Crystal; Symmetry; Method; Remark; Result
lead ferrotantalate; P4/mmm; PET-OMat-S (machine-learned potential); -; "shear modulus (Hill average) 78.21 GPa; Young's modulus (Hill average) 201.7 GPa; elastic constant C11 309.4 GPa; elastic constant C12 101.0 GPa; elastic constant C13 97.70 GPa; elastic constant C33 237.3 GPa"
V2SeS; P-6m2; PET-OMat-S (machine-learned potential); -; "shear modulus (Hill average) 85.67 GPa; Young's modulus (Hill average) 202.2 GPa; elastic constant C11 162.1 GPa; elastic constant C12 33.24 GPa; elastic constant C13 88.60 GPa; elastic constant C33 274.6 GPa"
Mo2Se3Te; P-3m1; PET-OMat-S+D3(BJ) (machine-learned potential); -; "shear modulus (Hill average) 32.35 GPa; Young's modulus (Hill average) 80.58 GPa; highest zone-centre vibration of the computed cell 343.0 cm⁻¹; energy relative to the P3m1 order with 6% unlike pairs 1.895 meV/atom; Poisson's ratio (Hill average) 0.245"
NiCdO2; R-3m; CHGNet 0.3.0 (machine-learned potential); -; "shear modulus (Hill average) 21.27 GPa; Young's modulus (Hill average) 60.18 GPa; elastic constant C11 150.2 GPa; elastic constant C12 115.3 GPa; elastic constant C13 88.25 GPa; elastic constant C33 174.7 GPa"
Zr2FeCuO6; R3; rigid-ion Morse (force field); -; "shear modulus (Hill average) 73.16 GPa; Young's modulus (Hill average) 188.7 GPa; elastic constant C11 291.2 GPa; elastic constant C12 110.8 GPa; elastic constant C13 86.38 GPa; elastic constant C33 217.1 GPa"
Cd5HgTe6; P3m1; Stillinger-Weber (force field); -; "shear modulus (Hill average) 18.92 GPa; Young's modulus (Hill average) 49.44 GPa; elastic constant C11 70.01 GPa; elastic constant C12 30.13 GPa; elastic constant C13 27.61 GPa; elastic constant C33 72.44 GPa"
SnZrHfO6; P3m1; MACE-MPA-0 (machine-learned potential); -; "shear modulus (Hill average) 94.28 GPa; Young's modulus (Hill average) 250.3 GPa; elastic constant C11 374.6 GPa; elastic constant C12 156.2 GPa; elastic constant C13 208.4 GPa; elastic constant C33 289.0 GPa"
Sr2KAsCl2; P-6m2; PET-MAD-S 1.6 (machine-learned potential); -; "shear modulus (Hill average) 12.09 GPa; Young's modulus (Hill average) 31.48 GPa; elastic constant C11 42.82 GPa; elastic constant C12 23.84 GPa; elastic constant C13 12.52 GPa; elastic constant C33 55.12 GPa"
platinum disulphide; P-3m1; optB88-vdW; doubtful: it relaxed to a cell whose proportions differ from the given one's by over 8%; "shear modulus (Hill average) 34.78 GPa; Young's modulus (Hill average) 84.93 GPa; elastic constant C11 194.9 GPa; elastic constant C12 58.37 GPa; elastic constant C13 27.28 GPa"
InBSb2; P3m1; PET-OMat-S (machine-learned potential); -; "shear modulus (Hill average) 15.38 GPa; Young's modulus (Hill average) 41.47 GPa; elastic constant C11 57.80 GPa; elastic constant C12 24.88 GPa; elastic constant C13 50.53 GPa; elastic constant C33 98.53 GPa"
PbHgPt10Si2; Pmmm; PET-OMat-S (machine-learned potential); -; "shear modulus (Hill average) 47.07 GPa; Young's modulus (Hill average) 129.9 GPa"
BiCd3Sb; Cmme; PET-OMAD-S (machine-learned potential); -; "shear modulus (Hill average) 5.71 GPa; Young's modulus (Hill average) 16.34 GPa; highest zone-centre vibration of the computed cell 144.0 cm⁻¹"